DFT results

| formula | space group | case | functional | remark | result |
|---|---|---|---|---|---|
| aqueous conversion of [Zr(C6H5O)(OH)(H2O)6]²⁺ (dodecahedral, singlet, ligand bound by 1 phenolic O) to [Zr(C6H5O)(OH)(H2O)5]²⁺ (pentagonal bipyramidal, singlet, ligand bound by 1 phenolic O) | - | balanced by liquid water; ligand, in any protonation state: phenolate | r2SCAN-D4/SMD//B3LYP-D4 with no outer waters | not checked against measurements | ΔG° at 25 °C 10.8 kJ mol⁻¹ |
| tetragonal Mo5Si3 | I4/mcm, no. 140 | W5Si3-type structure, in shear on (110) along [1-11], other stresses relaxed | RPBE | - | Cauchy shear stress τ under 21% shear deformation 17.0 GPa; Cauchy shear stress τ under 23.4% shear deformation 17.4 GPa; Cauchy shear stress τ under 24.5% shear deformation 17.4 GPa; Cauchy shear stress τ under 25.4% shear deformation 17.2 GPa; Cauchy shear stress τ under 26.2% shear deformation 16.0 GPa |
| clean Ta(110) surface | - | reacted GaMe3 (split into CH3Ga (on Ta) and 2 × CH3 (on Ta)), coverage 0.81 per nm² | r2SCAN on r2SCAN+rVV10 geometries | other products may be lower | work function after adsorption 4.19 eV |
| a-In-Ga-O (cation ratio In:Ga = 1:5) | - | Ga atom (bonded to 4 O; 2.29 Å from the defect) at interstitial H (charge -1; as H on metal; nearest metals Ga at 1.6 Å, Ga at 2.3 Å, Ga at 2.4 Å, Ga at 2.9 Å and In at 3.2 Å) | HSE06 on r2SCAN geometries | such values missed their lab check; a learned potential made the glass; usually not the lowest form at this charge | C_Q(⁷¹Ga) -19.5 MHz |